GeSSe in P3m1, sheet, 1 layer by HSE06 hybrid DFT (remark: doubtful) => ionization potential 6.42 eV
MgO, (001)-oriented slab, thickness ≈ 10 Å by optB86b-vdW => ionization potential 5.43 eV
C3Si in R3m, no. 160, (11-20) slab, 5.7 Å thick by PW91 => ionization potential 5.00 eV
monoclinic Ga2O3, (100) slab, 6.1 Å thick by PW91 => ionization potential 7.13 eV